DFT results

Q: What does PBEsol on rescaled r²SCAN geometries give for the Ag-Cl complex formed by replacing two Cu atoms with one Ag and one Cl in copper (Cu) (Fm-3m) (cell with 108 lattice sites, actual separation 3.50 Å, nominal site separation 3.57 Å, 4 mutual host neighbours) (remark: the same calculation in r2SCAN missed its lab check on indium's pairs in Cu and Ag)?
A: The binding energy (positive if they attract) is 0.039 eV.